Crystal	Symmetry	Case	Method	Remark	Result
PdNi2B	Cmcm	(001) plane strained biaxially by +1%, remaining dimensions unchanged	r²SCAN	-	density of states within about 0.2 eV of the Fermi level 0.609 states/eV per atom; energy relative to the unstrained cell 3.078 meV/atom; mean in-plane stress, positive in tension 4.722 GPa
Nb3Ru	Pm-3n	-1% uniaxial strain parallel to [111]	SG4	-	density of states within about 0.2 eV of the Fermi level 0.716 states/eV per atom
HfTaF6	Fm-3m	fixed HfVF6 cell	DFT-LDA	doubtful: a missing or small moment may come from starting with too little spin, or none	density of states within about 0.2 eV of the Fermi level 0.954 states/eV per atom
BaGaO3	Pm-3m	-	TPSS	-	density of states within about 0.2 eV of the Fermi level 1.118 states/eV per atom
W3Pb	Pm-3n	(111) plane strained biaxially by +1.5%, remaining dimensions unchanged	DFT-LDA	-	density of states within about 0.2 eV of the Fermi level 0.570 states/eV per atom; energy relative to the unstrained cell 12.55 meV/atom; mean in-plane stress, positive in tension 7.746 GPa
TiMoTaSe6	P3m1	-	DFT-LDA	-	density of states within about 0.2 eV of the Fermi level 0.458 states/eV per atom
MgCu4Sn-type MgYNi4	-	-	HSE	-	density of states within about 0.2 eV of the Fermi level 0.365 states/eV per atom
Ti3Mo5	Imm2	-	GGA-PBEsol	-	density of states within about 0.2 eV of the Fermi level 1.110 states/eV per atom; shear modulus (Hill average) 49.56 GPa; Young's modulus (Hill average) 137.5 GPa; Poisson's ratio (Hill average) 0.388; longitudinal speed of sound in a polycrystal 5.656 km/s; transverse speed of sound in a polycrystal 2.424 km/s
ZrRhAu	I4mm	-	GGA-PBEsol	-	density of states within about 0.2 eV of the Fermi level 0.650 states/eV per atom; mean Fermi velocity 2.956 10⁵ m/s
Ti3NbCoAl5	P4mm	-	r2SCAN+rVV10	-	density of states within about 0.2 eV of the Fermi level 0.683 states/eV per atom
ScVIr6	P4/mmm	+0.75% shear, axes [100] and [001]	r²SCAN	-	density of states within about 0.2 eV of the Fermi level 0.727 states/eV per atom; energy relative to the unstrained cell 0.603 meV/atom; shear stress 1.758 GPa
Pd4NiCuSn2	Pmmm	+4.5% shear, axes [010] and [001]	GGA-PBEsol	-	density of states within about 0.2 eV of the Fermi level 0.402 states/eV per atom; energy relative to the unstrained cell 7.306 meV/atom; shear stress 3.496 GPa
Sc2Ir2Al	Immm	-	GGA-PBEsol	-	density of states within about 0.2 eV of the Fermi level 0.516 states/eV per atom; shear modulus (Hill average) 49.04 GPa; Young's modulus (Hill average) 133.0 GPa; Poisson's ratio (Hill average) 0.356; longitudinal speed of sound in a polycrystal 4.790 km/s; transverse speed of sound in a polycrystal 2.263 km/s
Zr6MoCu	Pmmm	-	r2SCAN+SOC	-	density of states within about 0.2 eV of the Fermi level 1.029 states/eV per atom
Ru3GaC	Pm-3m	-	WC	-	density of states within about 0.2 eV of the Fermi level 1.017 states/eV per atom
CdNi5	Cmmm	-	GGA-PBEsol	-	density of states within about 0.2 eV of the Fermi level 1.458 states/eV per atom; spin polarisation near the Fermi level -67.82 %; largest spin moment on one atom 0.461 μB; magnetocrystalline anisotropy (positive for an easy axis) -0.014 meV/atom; magnetocrystalline anisotropy per volume (positive for an easy axis) -0.188 MJ/m³; orbital moment of the most magnetic element 0.036 μB
Hf5Al2N3	R-3m	+1% uniaxial strain parallel to [11-20]	HSE03	-	density of states within about 0.2 eV of the Fermi level 0.284 states/eV per atom
LiMgPdPb	F-43m	-	vdW-DF3-opt1	-	density of states within about 0.2 eV of the Fermi level 0.271 states/eV per atom; mean Fermi velocity 9.519 10⁵ m/s
CaScIn6	P4/mmm	-	HSE	-	density of states within about 0.2 eV of the Fermi level 0.427 states/eV per atom
2H-VTe2	P63/mmc	on the lattice of TaTe2	DFT-LDA	-	density of states within about 0.2 eV of the Fermi level 0.623 states/eV per atom; spin polarisation near the Fermi level -34.93 %; largest spin moment on one atom 0.768 μB
CeGa	Cmcm	-2% biaxial strain in the (001) plane	LDA+SOC	-	density of states within about 0.2 eV of the Fermi level 4.046 states/eV per atom; largest spin moment on one atom 0.525 μB; largest orbital moment on one atom, in size 0.340 μB
CaPdMg6	P4/mmm	-	rMGGAC	-	density of states within about 0.2 eV of the Fermi level 0.525 states/eV per atom
InB3N3Sb	Cm	-	r²SCAN	-	density of states within about 0.2 eV of the Fermi level 0.171 states/eV per atom
Au3Ni4In2	C2/m	(001) plane strained biaxially by +2%, remaining dimensions unchanged	r2SCAN+SOC	-	density of states within about 0.2 eV of the Fermi level 0.556 states/eV per atom